Simulation summary

crystal  symmetry  system  method  remark  result
4H-SiC  -  C-site Sc (ScC), 4H phase, off-center Sc_C(h) in the +1 charge state, akin to a vacancy-interstitial complex, without electron-phonon scattering, orientationally averaged  r2SCAN + T-matrix and Boltzmann transport  this method missed its lab check on dopants that give free carriers; the defect's scattering is probably a little low; rough, as it's largely extrapolated to long waves  lattice thermal conductivity (LTC) with 1 × 10^21 defects/cm^3 at T = 300 K 72.9 W m-1 K-1
diamond (C)  -  H interstitial (H_{i}), q = -1, without phonon-carrier scattering  PBEsol (partly with r2SCAN force constants) + T-matrix and Boltzmann transport  the same calculation in r2SCAN missed its lab check on dopants that give free carriers; from a small supercell, whose images affect the defect strongly  lattice thermal conductivity κ_L (300 K, 1e17 defects/cm³) 2310 W m-1 K-1; κ_L at 300 K with 1 × 10¹⁸ defects/cm³ 2270 W m-1 K-1; κ_lat(300 K) at a defect concentration of 1×10¹⁹ cm⁻³ 1950 W m-1 K-1; k_ph (300 K, defect conc. 1e20 cm⁻³) 1100 W m-1 K-1; lattice thermal conductivity (LTC) with 1 × 10^21 defects/cm^3 at T = 300 K 430 W m-1 K-1
wurtzite AlN  -  Zn interstitial (Zn_{i}), direction-averaged, q = +2, n_def = 1e20 cm⁻³, carrier-phonon scattering not included  HSE06 (partly with r2SCAN force constants) + T-matrix and Boltzmann transport  the same calculation in r2SCAN missed its lab check on dopants that give free carriers; the defect's scattering is probably a little low  phonon thermal conductivity at 300 K including only the defect's force-constant perturbation and not its mass 174 W m-1 K-1
ZnInGaO4  R3m  Se on O's site, ordered model, (1 Ga + 3 Zn)-coordinated O site, neutral, 1e20 defects/cm³, averaged over directions  r2SCAN + T-matrix and Boltzmann transport  this method missed its lab check; the real, disordered material conducts heat much less well  lattice thermal conductivity κ_L at 300 K in the mass-only approximation for defect scattering 22.9 W m-1 K-1; lattice thermal conductivity κ_L at 300 K including only the force-constant perturbation of the defect 21.2 W m-1 K-1
wurtzite GaN  P63mc  P on N's site, neutral, 1e20 defects/cm³  r2SCAN + T-matrix and Boltzmann transport  this method missed its lab check  in-plane (⊥ c) lattice thermal conductivity at 300 K 163 W m-1 K-1; κ_L ∥ c at 300 K 166 W m-1 K-1
diamond cubic Si  -  Sn at a substitutional site (SnSi), neutral charge state, defect density 1×10²⁰ cm⁻³  HSE06 (partly with r2SCAN force constants) + T-matrix and Boltzmann transport  the same calculation in r2SCAN missed its lab check  lattice thermal conductivity κ_L at 300 K in the mass-only approximation for defect scattering 80.2 W m-1 K-1; lattice thermal conductivity κ_L at 300 K including only the force-constant perturbation of the defect 153 W m-1 K-1
sapphire (Al2O3)  -  Al-site Nb (NbAl), defect conc. 1E20/cm3, q = -1, 3 unpaired e⁻, directional avg., excl. free-carrier scattering  HSE06 (partly with r2SCAN force constants) + T-matrix and Boltzmann transport  the same calculation in r2SCAN missed its lab check on dopants that give free carriers; leaves out scattering by the defect's spin or reorientation  lattice thermal conductivity κ_L at 300 K in the mass-only approximation for defect scattering 30.4 W m-1 K-1